First-principles data

Within DFT (PBEsol), NpIr2Si2 (P4/nmm, No. 129) (+0.75% uniaxial strain along [001]) (remark: not the ground state) is found to have a lowest ω_opt(Γ) (< 0 if imaginary) of 59.44 cm-1.
Within DFT-LDA, HfTaSe4 (P-3m1, No. 164) (on the lattice of TaPtSe4) is found to have a density of states within about 0.2 eV of the Fermi energy of 0.432 states/eV per atom.